Computed values

[PBEsol] Ti3Mo2Si3 (Amm2, orthorhombic), neutral missing Si atom (VSi) (site 3 of 4), 32-atom supercell, elemental reference states: ΔE_f = 3.8 eV
[AM05] NbWGeSi3 (P4mm, tetragonal), neutral missing W atom (VW), 24-atom supercell, elemental reference states (remark: doubtful: it includes the strain energy of another functional's geometry): ΔE_f = 3.9 eV
[HISS] NbRu3Co2Al4 (P4mm, tetragonal), (110)-oriented surface, t_film = 8.5 Å: work function φ = 4.7 eV
[r2SCAN] GdPd2Si3 (P6/mmm): bulk modulus B = 136 GPa
[HSE06] CaSb (P63/mmc), (10-10) surface, 16.4 Å film (remark: doubtful: it includes the strain energy of another functional's geometry): surface energy per unit area = 0.5 J/m^2
[r2SCAN] WIrCo2 (Cmcm, orthorhombic), (110)-oriented surface, t_film = 9.1 Å: average nearest-neighbor distance = 2.514 angstrom, separation of the film's two opposite outermost atomic planes = 7.584 angstrom, shortest nearest-neighbor distance = 2.474 angstrom
[HSEsol] Ta3Nb2Fe (Cmmm, orthorhombic), (100)-oriented surface, t_film = 9.0 Å: net spin moment = 0.3 μ_B/atom
[HSE06] PdAgZn2 (P4/mmm, tetragonal), (110)-oriented surface, t_film = 4.0 Å (remark: doubtful: it includes the strain energy of another functional's geometry): surface energy per unit area = 1.0 J/m^2
[rev-vdW-DF2] tetragonal zircon BiVO4, (100)-oriented surface, t_film = 11.0 Å: E_vac − E_VBM = 7.6 eV
[r2SCAN] Ti2MoAl5 (P4/mmm, tetragonal), Hf-on-Ti substitution (HfTi) (site 2 of 2), 1-in-8 replacement: unit-cell parameter a = 3.889 angstrom, c-axis length = 8.243 angstrom, average of the 12 shortest interatomic distances from the doping site = 2.840 angstrom, relative change in volume per atom = 1.034 %
[r2SCAN+D3(BJ)] Cs3GeF7 (P4/mbm), neutral Cs interstitial, 44-atom cell: total magnetization of the cell = 1 μB, maximum local spin moment = 0.213 μB
[r2SCAN] Hf3TaPt4Si4 (Pm, monoclinic): theoretical energy gap = 0.0 eV